DFT results

Q: What does r2SCAN on r2SCAN+rVV10 geometries give for a surface Hf atom (bonded to 4 O and 2 F, and to O of the adsorbate; 0.9 Å below the adsorbate-free surface's top heavy atom) beside intact adsorbed MoO2Cl2 on (001) facet of monoclinic-phase HfO2, fluorinated to 7.6 bridging F per nm² (adsorption density 0.95 nm⁻²) (remark: one of several forms of this termination; the surface is metastable, as it has a lower form; partly dissociated, with a bond stretched by over 18%)?
A: The Bader charge of Hf (ground state) is 2.68 e and the Bader charge of Hf (with the core hole, counting its charge) is 2.86 e.